Calculated properties

crystal, space group, case, functional, remark, result, expt.
orthorhombic Cu2GaNi3, Cmmm, -, MS0, doubtful: it includes the strain energy of another functional's geometry, formation energy per atom -0.15 eV/atom, -
orthorhombic As2MnSm3, Pnma, -, GGA-PBE, -, cell volume per atom 23.6 Å³/atom, -
hexagonal ordered CaZnGe0.5Sn0.5, P-6m2, -, PET-OMat-S (machine-learned potential), -, cell volume per atom 23.4 Å³/atom, -
tetragonal Co4Ga, I4/m, ferromagnetic, r²SCAN, -, density of states N(E) averaged over approximately E_F ± 0.4 eV 0.706 states/eV per atom; near-E_F spin polarization -56.37 %; largest on-site spin moment 1.731 μ_B, -
C5H4As2O3Se2, P-1, at 2 GPa, r2SCAN+D3(BJ), -, cell volume per atom 13.4 Å³/atom, -
tetragonal CO2 (carbon dioxide), P42/mnm, -, LDA, doubtful: it includes the strain energy of another functional's geometry, formation energy per atom -1.41 eV/atom, -
cubic NiTa3, Pm-3n, -, GGA-PBEsol, -, density of states N(E) averaged over approximately E_F ± 0.2 eV 0.977 states/eV per atom, -
B2 barium monosulfide, -, under 6 GPa, GLLB-SC, doubtful, hole effective mass (harmonic mean over directions) 0.511 m_e, -
AlBN2, P-4m2, +1.5% biaxial strain in the (110) plane, GGA-PBEsol, -, lowest zone-center optical phonon frequency (negative if imaginary) 227.3 cm^-1; ⟨ε_∞⟩ 4.856; orientationally averaged refractive index in the long-wavelength limit 2.204, -
trigonal AgAuPdSn2, P3m1, -, WC, -, density of states N(E) averaged over approximately E_F ± 0.2 eV 0.317 states/eV per atom, -
cubic TaO3 (tantalum trioxide), Pm-3m, -, GGA-PBEsol, -, density of states N(E) averaged over approximately E_F ± 0.4 eV 0.721 states/eV per atom, -
tetragonal AuLaSe, P4/nmm, -, GGA-PBEsol, -, cell volume per atom 26.2 Å³/atom, -
rhombohedral MgTiO3 (magnesium titanium trioxide), R-3c, -, HSE06, -, formation energy per atom -3.02 eV/atom, "MgTiO3 (R-3): formation enthalpy = -1573.6 kJ/mol, or -3.2619 eV/atom"
monoclinic SbSe4Te, C2, -, optPBE-vdW, doubtful: it includes the strain energy of another functional's geometry, E − E(P2/m ordering) -0.026 meV per atom, -
orthorhombic C2Cl2FNS, P212121, +3.6% isotropic strain within the (001) plane, HSE06+D3, -, "calculated direct band gap 5.253 eV; ΔE vs. the undeformed cell 0.563 meV per atom; average in-plane normal stress (+ tensile, − compressive) 0.262 GPa", -
Cr7Al, I4/mmm, -, r²SCAN, "doubtful: the cells may be in different spin or electronic states, so their differences needn't come from the stated change", lowest zone-center optical phonon frequency (negative if imaginary) 202.7 cm^-1, -